DFT results

Formula, Case, Functional, Remark, Result
elementary step SiBr2CH3* + * → CH3* + SiBr2* on Si-terminated NbSi2(10-12), -, RPBE//rev-vdW-DF2, not checked against measurements, ΔE_rxn (species adsorbed separately) 0.06 eV
reaction Ru(Me-amd)2* + O* → Ru(CH3NC(CH3)NCH2)(Me-amd)* + OH* on Ru(10-11), "Me-amd: N,N'-dimethylacetamidinate", optB88-vdW//rev-vdW-DF2, this method puts whole depositions too far uphill, ΔE_rxn (species adsorbed separately) 0.31 eV
AlHF(ads) → AlH(ads) + F(ads) on the Rh(111) surface, -, r2SCAN+rVV10//rev-vdW-DF2, this method puts whole depositions too far uphill; a bond is so stretched that an adsorbate may be little more than its pieces; the slab's lower magnetic state isn't used, ΔE_rxn (species adsorbed separately) 2.27 eV
CH3NH(ads) → CH3N(ads) + H(ads) on the Ni(111) surface, -, RPBE//rev-vdW-DF2, not checked against measurements, ΔE_rxn (species adsorbed separately) -0.46 eV
SiH2Cl(ads) → SiH2(ads) + Cl(ads) on the Mo(110) surface, -, r2SCAN+rVV10//rev-vdW-DF2, not checked against measurements, ΔE_rxn (species adsorbed separately) -1.05 eV
dissociation of adsorbed WO(OH)Cl2 into adsorbed WOCl2 and OH on the Si-terminated (112) surface of tetragonal WSi2, -, r2SCAN+rVV10//rev-vdW-DF2, this method puts whole depositions too far uphill; the surface itself rearranges, ΔE_rxn (species adsorbed separately) -0.83 eV
amorphous HfO2 surface bearing 6.7 OH groups per nm², "reaction Hf(NMe2)4 → HfC8H24N4(H)* (in which the surface's O-H bond parts, with what it took from the surface in brackets; Hf(NMe2)4 = tetrakis(dimethylamido)hafnium) at a full inhibitor layer of butylphosphonic acid (bound by BuPO3H2 + OH* → PC4H10O3* + H2O; 3.3 per nm²), 1.19 nm² surface unit cell", r2SCAN+rVV10, "not checked against measurements; a product has no bond to the surface, and might desorb; one patch of a glass that a learned potential made", "reaction energy with the products still adsorbed, referenced to the separated reactants 0.15 eV"
reaction Ir(Me-amd)(CO)2* + O* → Ir(CH3NC(CH3)NCH2)(CO)2* + OH* on Ir(111), "Me-amd: N,N'-dimethylacetamidinate", rev-vdW-DF2, this method puts whole depositions too far uphill, ΔE_rxn (species adsorbed separately) -0.10 eV
the reaction HCHO* → CH2* + O* on Al/Sc-terminated Al3Sc(111), -, RPBE//rev-vdW-DF2, not checked against measurements, ΔE_rxn (species adsorbed separately) -1.83 eV
surface step H2* + F* → HF* + H* over Al-terminated Al3Ta(110), -, r2SCAN+rVV10//rev-vdW-DF2, not checked against measurements, ΔE_rxn (species adsorbed separately) 1.54 eV
elementary step N2_ads → 2 N_ads at the Si-terminated CoSi2(111) surface, -, RPBE//rev-vdW-DF2, not checked against measurements; the surface itself rearranges, ΔE_rxn (species adsorbed separately) 1.88 eV
amorphous Si3N4 with 4.3 NH2 and 4.3 NH per nm², "etch step (*N)3Si(NH2) + HF(g) + HF(g) → (*N)2SiF(NH2) + *NH + HF(g) (HF breaking the Si-N back bond, with a second HF as the proton's relay), at one SiN₄ unit with initial-state Si–N distances of 1.73, 1.73, 1.79 and 1.79 Å, lateral cell area 1.16 nm²", ωB97M-V//r2SCAN+rVV10, "not checked against measurements; its edge-sharing tetrahedra may be unusually reactive; one patch of a glass that a learned potential made; one site of one small amorphous model; the surface is metastable, as it has a lower form", "overall reaction energy, separated reactants to separated products -1.95 eV; reaction energy to the adsorbed products, referenced to the separated reactants, excluding desorption -2.69 eV; desorption energy (E_des) of the gas-phase product 0.74 eV"
Nb(110) + 4.9 Cl nm⁻² (terrace), "etch step *NbCl2 + *Cl → NbCl3(g) (the Nb is an adatom, and takes Cl from the terrace), surface unit cell of 1.23 nm²", r2SCAN+rVV10, not checked against measurements; the open-shell product is less sure, ΔE_rxn including desorption of the products 5.29 eV; desorption energy (E_des) of the gas-phase product 5.14 eV
bare C54-TiSi2(001), "etch step NF3(g) → 3 F (each on 1 Ti) + N (on 2 Si and 1 Ti) (NF3 breaking its N-F bond), surface unit cell of 1.57 nm²", rev-vdW-DF2//r2SCAN+rVV10, "not checked against measurements; other bonds change too; the surface is metastable, as it has a lower form", reaction energy ΔE_r from the isolated reactants to the product -12.70 eV
α-cristobalite SiO2(101) with 4.9 Q3 silanols (single Si-OH) per nm², "reaction O-GaEt2* → O-GaHEt* + CH2=CH2 (β-hydride elimination; following O-H* + GaEt3 → O-GaEt2* + C2H6; the grafted Ga is bonded to one O and one OH of the surface), surface cell area 1.63 nm²", RPBE//r2SCAN+rVV10, not checked against measurements, "overall reaction energy, products separated 1.11 eV; reaction energy to the separated products at the best site found 0.83 eV; reaction energy with products still adsorbed 1.11 eV; E_des of the gaseous product 0.00 eV"
amorphous Al2O3 with 7.2 OH per nm², "reaction [C4H7O2]* + MoO2Cl2 → Cl* + [C4H7O2]MoO2Cl* at a full inhibitor layer of butanoic acid (bound by nPrCOOH + OH* → C4H7O2* + H2O; 4.5 per nm²), 1.11 nm² cell", HSE06-D3(BJ)//r2SCAN+rVV10, not checked against measurements; in the adsorbed product the ligand only bridges to the surface; one patch of a glass that a learned potential made; the slab has a lower form, "reaction energy with the products still adsorbed, referenced to the separated reactants 0.42 eV"
H-covered diamond(111), "reaction H* + H* → H2(g) (recombinative desorption) at two neighbouring top atoms (C-H and C-H), 0.88 nm² surface cell", rev-vdW-DF2//r2SCAN+rVV10, not checked against measurements; a structure isn't fully relaxed, "reaction energy (to the adsorbed products, before desorption) 4.18 eV; desorption energy E_des of the gaseous product 0.06 eV"
reaction chain-C6* → CCCCC* + C* on Si-terminated tetragonal MoSi2(112), chain-C6: a chain of bare carbon atoms, rev-vdW-DF2, not checked against measurements; the surface itself rearranges, ΔE_rxn (species adsorbed separately) 0.84 eV
H-terminated Si0.5Ge0.5(100)-(2×1) surface with one H per dimer atom, "etch step (*Si)SiH3 + H(g) → *Si• + SiH4(g) (H• breaking the last Si-Si back bond; once the site has reacted with 2 H2), initial coordination shell of one Si at the site: 3 H at 1.49, 1.49 and 1.49 Å, 1 Si at 2.35 Å, supercell area 1.22 nm²", RPBE//r2SCAN+rVV10, not checked against measurements; one random arrangement of the alloy, "overall reaction energy, separated reactants to separated products -1.98 eV; reaction energy to the adsorbed products, referenced to the separated reactants, excluding desorption -1.79 eV; desorption energy (E_des) of the gas-phase product -0.18 eV"
chlorine-passivated silicon (001) 2×1 surface having SB steps with rebonded edge atoms, "reaction SiH3(g) + Cl* → SiH3Cl(g) (abstraction by a radical) at a surface Si atom that is rebonded to a step, surface cell area 4.73 nm²", rev-vdW-DF2//r2SCAN+rVV10, not checked against measurements, "reaction energy ΔE, separated reactants → separated products -0.49 eV; reaction energy to the adsorbed product state, referenced to the separated reactants, before desorption -0.87 eV; E_des of the gaseous product 0.37 eV"
Al(CH3)2Cl* dissociation into Al(CH3)Cl* and CH3* on the Al/Rh-terminated RhAl(110) surface, -, RPBE//rev-vdW-DF2, this method puts whole depositions too far uphill, ΔE_rxn (species adsorbed separately) -0.16 eV
the reaction CH3CH(CH3)NCCHN* → CH3C(CH3)NCCHN* + H* on Al/Co-terminated CoAl(110), -, RPBE//rev-vdW-DF2, not checked against measurements, ΔE_rxn (species adsorbed separately) -0.50 eV
Ta(110) + 4.9 Cl nm⁻² (terrace), "etch step *TaCl3 + *Cl → TaCl4(g) (the Ta is an adatom, and takes Cl from the terrace), surface unit cell of 1.23 nm²", RPBE//r2SCAN+rVV10, not checked against measurements, E_rxn to the adsorbed product (lowest-energy configuration found) 0.04 eV
Cu2O(100) with 5.6 bridging OH per nm² (a model of copper's native oxide), "reaction [C2H5O]* + HfCl4 → Cl* + [C2H5O]HfCl3 at a full inhibitor layer of ethanol (bound by EtOH + OH* → C2H5O* + H2O; 5.6 per nm²), less one molecule per cell,, 1.43 nm² cell", rev-vdW-DF2//r2SCAN+rVV10, not checked against measurements; in the adsorbed product the ligand only bridges to the surface; other bonds change too, "reaction energy with the products still adsorbed, referenced to the separated reactants -0.42 eV"